Compound, Case, Functional, Remark, "Solution energy (corundum and H2O consumed, monoclinic HfO2 formed) [eV per Al]", "Δ(E_vac,near − E_vac,far) on doping (faces near to and far from the dopants) [eV]"
a free-standing (-111) film of 6 cation layers cut from monoclinic (P21/c) HfO2, "bare, doped with 1 Al for Hf and 1 interstitial H per 44 Å² cell, dopants in the outermost cation layer", r²SCAN+rVV10, not checked against measurements, -0.209, -0.30